MgCu2SiSe4 (space group Pmn21), Co substituting for Cu, 1 in 8 by r2SCAN meta-GGA => net spin moment of the cell 2 μB, largest spin moment on one atom 1.845 μB
delafossite YCuO2 (space group R-3m), W substituting for Cu, 1 in 13 by r2SCAN+D3(BJ) => net spin moment of the cell 1 μB, largest spin moment on one atom 0.311 μB
K<sub>2</sub>Cu<sub>3</sub>Se<sub>4</sub>O<sub>12</sub> (space group No. 2), F<sub>O</sub> center (site 5 of 6), 1 in 24 by DFT (PBEsol) => net spin moment of the cell 5 μB, largest spin moment on one atom 0.608 μB
kieserite-type H<sub>2</sub>MnSeO<sub>5</sub>, neutral V<sub>H</sub> center, 36-atom cell by TASK (remark: not the ground state) => net spin moment of the cell 19 μB, largest spin moment on one atom 4.638 μB
ordered Sr<sub>0.25</sub>Ca<sub>0.75</sub>O (space group No. 221), Ag<sub>Sr</sub> center, 1 in 4 by r2SCAN meta-GGA => net spin moment of the cell 1 μB, largest spin moment on one atom 0.347 μB
BaH<sub>2</sub>SiP<sub>4</sub>O<sub>14</sub> (space group No. 2), N<sub>O</sub> center (site 5 of 7), 3.57% N by DFT-LDA => net spin moment of the cell 1.001 μB, largest spin moment on one atom 0.539 μB
KCrS<sub>2</sub>O<sub>8</sub> (space group No. 147), Cl<sub>O</sub> center (4-fold site), 1 in 24 by r2SCAN meta-GGA => net spin moment of the cell 10 μB, largest spin moment on one atom 2.594 μB
Ga<sub>2</sub>B<sub>3</sub>N<sub>5</sub> (space group No. 8), neutral V<sub>Ga</sub> center (site 2 of 2), 30-atom cell by rMS-RPBEl => net spin moment of the cell 3 μB, largest spin moment on one atom 0.491 μB
RaCuB<sub>2</sub>O<sub>5</sub> (space group No. 5), Au<sub>Cu</sub> center, 1 in 6 by r2SCAN meta-GGA (remark: doubtful) => net spin moment of the cell 6 μB
sodium manganate(VII) (space group No. 14), neutral V<sub>Na</sub> center, 24-atom cell by DFT (PBEsol) => net spin moment of the cell 1 μB, largest spin moment on one atom 0.206 μB
Cu<sub>2</sub>HgGeS<sub>3</sub>Se (space group No. 8), In<sub>Hg</sub> center, 1 in 4 by r2SCAN meta-GGA (remark: doubtful) => net spin moment of the cell 0.167 μB, largest spin moment on one atom 0.022 μB
Cd<sub>2</sub>MnHgTe<sub>4</sub> (space group No. 25), Bi<sub>Mn</sub> center, 1 in 4 by rMS-RPBEl (remark: doubtful: the moment doesn't fit the electron count, so bands are partly filled on this k-mesh) => net spin moment of the cell 4.804 μB, largest spin moment on one atom 4.348 μB
SrPS3 (space group P21/c), Sn substituting for P, 25% Sn by r2SCAN+rVV10 => net spin moment of the cell 1 μB, largest spin moment on one atom 0.113 μB
β-tellurium(VI) oxide, Ta<sub>Te</sub> center, 1 in 8 by r2SCAN+D3(BJ) => net spin moment of the cell 1 μB, largest spin moment on one atom 0.056 μB
NbCrP (space group P31m), Cl substituting for P (next to 6 Cr and 3 Nb), 1 in 9 by r2SCAN meta-GGA (remark: doubtful) => net spin moment of the cell 6.659 μB
rhombohedral perovskite potassium metaniobate, Sn<sub>Nb</sub> center, 1 in 7 by r2SCAN meta-GGA => net spin moment of the cell 1 μB, largest spin moment on one atom 0.088 μB